Calculated properties

## alpha-Al2O3 (R-3c), Mg on Al's site next to Si on Al's site, charge -1, spin 1/2, about C1 symmetry, nucleus: Mg with 6 O at 1.94 to 2.09 Å, part of the defect, 3.11 Å from the atom with the most spin
PBEsol on HSE06 geometries results
remark: this charge is never the stable one; the isotropic part lacks core polarization
isotropic HFCC of magnesium-25: -0.67 MHz
axial component b of the ²⁵Mg hyperfine tensor (A∥ = A_iso + 2b): -0.08 MHz

## zinc-blende AlAs, Si_{Al}-Si_{Al} complex, charge 0, Cs symmetry, local vibrational mode: the 2nd highest of 6 found about its light atoms, in a phonon gap
r²SCAN results
remark: its lab check passed, but had no case like this; the defect has a further local mode, which wasn't calculated
harmonic frequency shift Δω of the defect with a ³⁰Si–³⁰Si pair relative to ²⁸Si–²⁸Si: -2.2 cm^-1

## O_i near the Al2O3/GaN(0001) interface, 3.2 Å into the GaN from interface 1, the Ga face, (0001), of GaN against Al2O3, bonded to 4 Ga at charge +2, bonded to 2 Ga + 1 N at charge 0, Fermi level at the VBM of GaN, against O2 molecules
r²SCAN results
remark: one site in one model; includes a wider rearrangement of the stack; the defect moves or rebonds away from this site; not checked against measurements
formation energy of the defect with charge q = +2: -0.01 eV
formation energy of the defect with charge q = +1: 0.78 eV

## surface reaction AlH2Cl* → AlHCl* + H* on aluminum-terminated D023-ZrAl3(110)
harmonic transition-state theory on optB88-vdW//rev-vdW-DF2 results
remark: the same calculation in rev-vdW-DF2 missed its lab check on barriers
log10 of the forward rate coefficient in s⁻¹ at 200 °C: 9.9
log10 of the forward rate coefficient in s⁻¹ at 300 °C: 10.5
log10 of the forward rate coefficient in s⁻¹ at 400 °C: 11.0
log10 of the reverse rate constant in s⁻¹ at 300 °C, per site at unit coverages: 11.9
log₁₀ of the surface reaction probability per collision from the gas phase at 300 °C: 0.0

## a-In–Ga–Zn–O with cation ratio In:Ga:Zn = 3:1:1, In atom (bonded to 5 O; 2.74 Å from the defect) at interstitial H (charge +1; as a hydroxyl; nearest metals In at 2.5 Å, Ga at 2.6 Å, Zn at 2.6 Å, In at 2.6 Å and In at 2.7 Å)
r²SCAN results
remark: such values missed their lab check, which had only other elements; a learned potential made the glass
¹¹⁵In NQCC (C_Q): 130 MHz
quadrupolar asymmetry parameter ηQ: 0.79

## initially bare m-WO3(001) after adsorption of 3.7 HBr/nm², in-plane supercell area: 1.08 nm2
HSE06//r2SCAN+rVV10 results
valence band edge of the top half of the slab, referenced to the vacuum level: -8.21 eV
lowest unoccupied eigenvalue of the upper half of the slab, aligned to the vacuum level: -6.51 eV

## ZrO2(-111) (monoclinic, fluorinated surface, 18.0 F/nm²), top Zr atom (originally bonded to 6 F; already out on the surface, 6.4 Å from its lattice site) carrying 4 tfac (the surface has 4 F fewer; tfac = trifluoroacetylacetonate), 1.33 nm² cell of a rebuilt version of the surface
r2SCAN+rVV10 results
remark: a state may be metastable; crowded by its periodic images; includes a rearrangement of the surface; the surface has many rebuilt forms, and lower ones may exist; the surface is metastable, as it has a lower form
Bader partial charge on the zirconium atom: 2.77 e
total ligand charge by Bader partitioning: -2.53 e
outward shift of the Zr atom: 0.45 Å
bond length from the Zr atom to its nearest bonded surface atom: 2.11 Å
number of remaining Zr–surface bonds: 1

## B-Nb2O5, C_{O} defect, 8f site, 2-fold Nb coordination, ⟨d⟩ = 1.94 Å
HSE results
remark: a charge may not be stable; the host's gap is unsure
(4+/+) defect level below the bottom of the conduction band: 0.79 eV

## dissociation of adsorbed HI into adsorbed H and I on the Si-terminated (112) surface of tetragonal WSi2 at an initial chlorine coverage of 4.8 atoms/nm², periodic surface cell of 1.24 square nanometres
RPBE//rev-vdW-DF2 results
remark: the reactant is unbound in this method, so this means little
activation energy (Ea) relative to the adsorbed reactant state: 0.53 eV

## additional platinum atom in the amorphous HfO2 matrix, charge state 0, averaged over cells
r2SCAN+rVV10 on r2SCAN geometries results
remark: not checked against measurements; a learned potential made the glass; a lower path may be missing
ΔE‡ for 10 Å migration from the lowest-energy site: 3.14 eV

## gaseous CBr3I, name: tribromoiodomethane
G0W0@ωB97X-D3(BJ)//ωB97X-D3(BJ) results
vertical ionization energy from occupied level 1 (counted from the HOMO, degenerate levels as one): 9.9 eV
vertical ionization energy from occupied level 2 (counted from the HOMO, degenerate levels as one): 10.4 eV
vertical ionization energy from occupied level 3 (counted from the HOMO, degenerate levels as one): 11.0 eV
vertical ionization energy from occupied level 4 (counted from the HOMO, degenerate levels as one): 11.9 eV
vertical ionization energy from occupied level 5 (counted from the HOMO, degenerate levels as one): 14.7 eV
vertical ionization energy from occupied level 6 (counted from the HOMO, degenerate levels as one): 15.1 eV

## the reactant complex of the gas-phase ligand exchange MoHF5 + AlH3 → MoH2F4 + AlH2F, singlet
PBE0-D3(BJ)//ωB97X-D3(BJ) results
remark: not checked against measurements
relative enthalpy ΔH at 298 K (isolated reactants taken as zero): -28.0 kJ mol⁻¹